Calculated properties

| Crystal | Space group | Case | experiment | Functional | Result |
|---|---|---|---|---|---|
| CaAlSi | P6<sub>3</sub>/mmc | - | - | r²SCAN with the coupling to phonons | linear specific heat coefficient at the r2SCAN level 3.99 mJ/(mol K²) |
| NaIrB | P4/nmm | - | - | r2SCAN meta-GGA | mean atomic volume 21 Å^3/atom |
| Li<sub>2</sub>VO<sub>2</sub> | P-3m1 | - | - | r2SCAN meta-GGA | maximum on-site magnetic moment 2.15 μ_B; magnetisation μ<sub>0M</sub> 0.00 T; ferromagnetic stabilization energy relative to the lowest competing magnetic order -219 meV per magnetic atom |
| ScO(OH) | P63mc | no spin | ScO(OH) (orthorhombic, Cmcm): density = 3020 kg/m³ | r²SCAN+D4 | density 3.10 g/cc |
| MgBeS<sub>4</sub> | P2<sub>1</sub> | - | - | r2SCAN meta-GGA | formation energy per atom -0.8 eV/atom |
| Hf<sub>3</sub>SnC<sub>2</sub> | P6<sub>3</sub>/mmc | - | - | r2SCAN meta-GGA | magnetization M 0.0 μ_B/atom |
| RbAgHg<sub>3</sub>O<sub>4</sub> | Cmme | temperature: 300 | - | Boltzmann equation in PET-MAD, on a structure that the potential relaxed and DFT didn't | κ<sub>C</sub>/(κ<sub>P</sub> + κ<sub>C</sub>) at 300 K (phonon BTE, ML potential) 31 %; MLIP-BTE ratio of four-phonon to total scattering for heat-conducting modes at T = 300 K 19 %; Λ<sub>50</sub> at 300 K (phonon BTE, MLIP) 2.4 nm |
| ThBeGe | P6<sub>3</sub>/mmc | - | - | r2SCAN meta-GGA | room-temperature resistivity 14 micro-ohm cm |
| Pd<sub>4</sub>Cu<sub>3</sub>In | P4/mmm | - | - | phonons alone in r²SCAN, at 300 K | r2SCAN electron mean free path at 300 K 40.4 nm |
| Sr<sub>2</sub>CaPd<sub>2</sub> | R-3 | - | - | r2SCAN meta-GGA | mean atomic volume 29 Å^3/atom |
| Mg3In | I4/mmm | - | - | GGA-PBEsol | density 3.51 g/cc; total DOS at the Fermi energy 0.40 per eV per atom |
| KSrRh<sub>4</sub>B<sub>4</sub> | P4/mmm | - | - | GGA-PBEsol | formation energy per atom -0.4 eV/atom |